TASK on r²SCAN geometries predicts that the (10-10) inversion domain boundary with the IDB* structure in indium nitride (P63mc) (3% tensile strain normal to the plane, including the work done against the constant normal stress, periodic repeat of 32 Å) (remark: not checked against measurements) has a calculated band gap of the unfaulted crystal of 0.455 eV. HSE06 on r²SCAN geometries predicts that the single Shockley fault with Zhdanov notation (4,2) on (0001) in silicon carbide (P63mc) (6H stacking, Zhdanov sequence taken in the direction of the Si face, stretched by 3% along the plane normal, with the work term for that stress held constant, periodic fault separation of 47 Å) (remark: not checked against measurements) has a calculated band gap of the unfaulted crystal of 2.792 eV.